harmonic transition-state theory on RPBE//rev-vdW-DF2 predicts that the reaction RuCl4* + B* → RuCl3* + BCl* on Ru(0001) precovered with 23.6 B per nm² (1.02 nm² cell) (remark: the surface itself rearranges; a bond is so stretched that an adsorbate may be little more than its pieces; an adsorbed state may be short-lived; the layer has a lower arrangement that the search missed; the barrier may be far too high, as the path may not begin at the reactant's lowest pose; the search may have missed a lower arrangement of the layer; the barrier may be far too high, as the top wasn't joined to the reactant; the barrier may be too low, as DFT didn't follow the whole path; no saddle, as the path falls straight to the products; may be too fast, as any rise to the separated fragments isn't counted) has a log₁₀(k1/s⁻¹), forward step, per site with θ = 1 for each adsorbed reactant, T = 200 °C of 5.6, a log₁₀(k1/s⁻¹), forward step, per site with θ = 1 for each adsorbed reactant, T = 300 °C of 6.9 and a log₁₀(k1/s⁻¹), forward step, per site with θ = 1 for each adsorbed reactant, T = 400 °C of 7.9.
PBEsol ΔSCF on r2SCAN+rVV10 geometries predicts that a surface W atom (bonded to 10 W, and to O and C of the adsorbate; 0.1 Å above the adsorbate-free surface's top heavy atom; one of 3 alike) beside the adsorbed product of the step Ni(CO)4 → Ni(CO)3* + CO* on clean W(110) (at a coverage of 0.88/nm²) (remark: its lab check passed, but had no case like this; the product may have lower forms) has a W 4f7/2 core-level binding energy (CLBE, Fermi-level reference, aligned to one measured peak) of 31.49 eV and a W 4f7/2 core-level shift with respect to the substrate line of 0.10 eV.